DFT results

With transition-state theory on PBEsol with r²SCAN+rVV10's prefactor, we obtain for W/Ir(111) (single adatom) (remark: the same calculation in r2SCAN+rVV10 missed its lab check on barriers) a k_hop per path along the easiest direction (T = 25 °C) of 9.6 s⁻¹, a k_hop per path along the easiest direction (T = 100 °C) of 2000 s⁻¹, a k_hop per path along the easiest direction (T = 250 °C) of 840000 s⁻¹ and a k_hop per path along the easiest direction (T = 400 °C) of 2.4e+07 s⁻¹.

With transition-state theory on RPBE with r²SCAN+rVV10's prefactor, we obtain for a single Cu adatom on Mo(110) with 0.25 ML W substituted into the top layer (remark: not checked against measurements; the added element's arrangement is assumed) a k_hop per path along the easiest direction (T = 25 °C) of 2.9e+07 s⁻¹, a k_hop per path along the easiest direction (T = 100 °C) of 2.5e+08 s⁻¹, a k_hop per path along the easiest direction (T = 250 °C) of 2.8e+09 s⁻¹ and a k_hop per path along the easiest direction (T = 400 °C) of 1.1e+10 s⁻¹.